DFT results

r2SCAN-D4/SMD//B3LYP-D4 gives the Si-Ge bond-breaking step in wet etching of SiGe (modeled by the SiH(GeH₃)(SiH₃)-GeH₃ cluster) by liquid water (in neat water with 3 additional explicit waters, associative route) (remark: this method missed its lab check; in ωB97M-V/SMD it lies below a neighboring minimum, so is no barrier from that side) a free energy of TS1 with respect to the isolated reactants at 25 °C (Si–O formation with 2 H transfers) of 99.9 kJ mol⁻¹.